Simulation summary

## Cu8Sn (space group I4/mmm)
MS1 results
mean density of states in a window of roughly ±0.2 eV centred on EF: 0.292 states/eV per atom

## BaAu2Si (space group P63/mmc)
GGA-PBEsol results
mean density of states in a window of roughly ±0.2 eV centred on EF: 0.440 states/eV per atom
polycrystalline shear modulus in the Voigt-Reuss-Hill approximation: 23.06 GPa
modulus of elasticity (Hill average): 62.07 GPa
C11: 107.0 GPa
C12: 55.15 GPa
C13: 48.05 GPa

## Eu2Ni3 (space group P-3m1)
PBEsol+SOC results
mean density of states in a window of roughly ±0.2 eV centred on EF: 2.693 states/eV per atom
largest single-site spin moment (m_max): 6.556 μB
max. abs. orbital moment on a single atom: 0.427 μB

## Ag3Sn (space group P63/mmc)
optB88-vdW results
mean density of states in a window of roughly ±0.2 eV centred on EF: 0.271 states/eV per atom
ΔE relative to Pmmn: 6.24 meV atom⁻¹

## VMoNi8 (space group P4/m), +1.6% [100] uniaxial strain, lateral dimensions fixed
vdW-DF-C09 results
mean density of states in a window of roughly ±0.2 eV centred on EF: 1.199 states/eV per atom

## DySnO (space group P4/nmm)
HSE12s results
remark: not the ground state
mean density of states in a window of roughly ±0.2 eV centred on EF: 0.170 states/eV per atom
spin polarization near the Fermi level: -1.98 %
largest single-site spin moment (m_max): 4.956 μB

## FeCoPd6 (space group P4/mmm), -2.25% biaxial strain in the (001) plane, other dimensions held
r²SCAN results
mean density of states in a window of roughly ±0.2 eV centred on EF: 0.684 states/eV per atom
spin polarization near the Fermi level: -49.93 %
largest single-site spin moment (m_max): 3.544 μB
orbital magnetic moment μL of the most magnetic species: 0.050 μB
energy relative to the unstrained structure: 19.32 meV atom⁻¹
average in-plane stress (tensile positive): -10.19 GPa

## U2NiAgSn2 (space group P-6m2)
r2SCAN+SOC results
mean density of states in a window of roughly ±0.2 eV centred on EF: 1.066 states/eV per atom
largest single-site spin moment (m_max): 2.612 μB
max. abs. orbital moment on a single atom: 1.063 μB

## Co5Al (space group P-62m), at 8 gigapascals
LDA results
mean density of states in a window of roughly ±0.2 eV centred on EF: 1.306 states/eV per atom
spin polarization near the Fermi level: -54.75 %
largest single-site spin moment (m_max): 1.296 μB
MAE (positive for easy axis): -0.002 meV atom⁻¹
magnetocrystalline anisotropy energy per unit volume (positive values favor an easy axis): -0.029 MJ/m³
orbital magnetic moment μL of the most magnetic species: 0.064 μB

## Ir4In3Pb3 (space group P2/m)
LDA results
mean density of states in a window of roughly ±0.2 eV centred on EF: 0.419 states/eV per atom

## WTi8 (space group I4/mmm)
vdW-DF3-opt1 results
mean density of states in a window of roughly ±0.2 eV centred on EF: 2.025 states/eV per atom

## PtLi8 (space group I4/mmm)
rSCAN results
mean density of states in a window of roughly ±0.2 eV centred on EF: 0.365 states/eV per atom

## WC-type NbN (space group P-6m2), +1.5% shear strain between [1-100] and [0001]
LDA results
mean density of states in a window of roughly ±0.2 eV centred on EF: 0.130 states/eV per atom

## Ta5Nb (space group P-3m1), uniaxially strained by +1.5% along [0001]
GGA-PBEsol results
mean density of states in a window of roughly ±0.2 eV centred on EF: 1.299 states/eV per atom
energy relative to the unstrained structure: 2.229 meV atom⁻¹
applied uniaxial stress (σ > 0 for tension): 2.789 GPa

## MgY2Cu2 (space group P4/mbm)
HSE03 results
mean density of states in a window of roughly ±0.2 eV centred on EF: 0.963 states/eV per atom

## RuPdSi (space group P4/nmm), at the lattice parameters of CoPdSi
MS-PBEl results
mean density of states in a window of roughly ±0.2 eV centred on EF: 0.872 states/eV per atom

## Hf4MnRh3 (space group P4/mmm), +2.4% [110] uniaxial strain, lateral dimensions fixed
HSE results
mean density of states in a window of roughly ±0.2 eV centred on EF: 0.407 states/eV per atom
applied uniaxial stress (σ > 0 for tension): 6.270 GPa

## YSc2Pd3 (space group P4/mmm)
r²SCAN results
mean density of states in a window of roughly ±0.2 eV centred on EF: 0.608 states/eV per atom

## Ag9Cu (space group C2/m), +2% [001] uniaxial strain, lateral dimensions fixed
r²SCAN results
mean density of states in a window of roughly ±0.2 eV centred on EF: 0.239 states/eV per atom
energy relative to the unstrained structure: 3.020 meV atom⁻¹
applied uniaxial stress (σ > 0 for tension): 2.825 GPa

## V2CoGa (space group Immm), +1.12% shear strain between [001] and [010]
optB86b-vdW results
mean density of states in a window of roughly ±0.2 eV centred on EF: 0.928 states/eV per atom
Fermi velocity averaged over the Fermi surface: 2.487 10⁵ m/s

## Au3InSnBi (space group R3)
GGA-PBEsol results
mean density of states in a window of roughly ±0.2 eV centred on EF: 0.417 states/eV per atom

## KS8 (space group C2/m), at 1.5 gigapascals
OFR2 results
mean density of states in a window of roughly ±0.2 eV centred on EF: 0.462 states/eV per atom

## PdAu2Sn4 (space group R-3m), at the lattice parameters of PdAu2In4
HSE results
mean density of states in a window of roughly ±0.2 eV centred on EF: 0.358 states/eV per atom

## ZrAgAl (space group P-62m)
WC results
mean density of states in a window of roughly ±0.2 eV centred on EF: 0.410 states/eV per atom